DFT results

Compound  Symmetry  Theory  Result
BePt4S5  I-4m2  HSE06 hybrid DFT  calculated direct gap E_g^dir 1.79 eV
As2Te2S  R-3m  HSE06+D3  calculated direct gap E_g^dir 0.83 eV; calculated band gap with SOC 0.51 eV; crystallographic density D_x 6.14 g/cm3; energy relative to the most stable decomposition products 18 meV per atom